DFT results

Task: estimate the r²SCAN+rVV10 result for a neutral Al atom on Si's site in clean 2×1 reconstruction of Si(001), using a four-dimer slab cell (cell cross-section 1.18 nm² parallel to the surface).
Answer: average Al–host bond length for Al in the sixth atomic layer 2.42 Å and mean length of the Al atom's bonds to the host (in the ninth atomic layer) 2.42 Å

Q: What does r²SCAN+rVV10 give for a neutral Al atom on Ge's site in clean Ge(001)-2×1 (1.28 nm² cell)?
A: The average Al–host bond length for Al in the sixth atomic layer is 2.45 Å and the mean length of the Al atom's bonds to the host (in the ninth atomic layer) is 2.45 Å.

Task: estimate the r²SCAN+rVV10 result for a neutral Al atom on Ga's site in clean GaAs(001)-c(4×4)β surface (cell cross-section 1.28 nm² parallel to the surface).
Answer: average Al–host bond length for Al in the third atomic layer 2.49 Å, mean length of the Al atom's bonds to the host (in the fifth atomic layer) 2.46 Å, mean length of the Al atom's bonds to the host (in the seventh atomic layer) 2.46 Å and mean length of the Al atom's bonds to the host (in the ninth atomic layer) 2.45 Å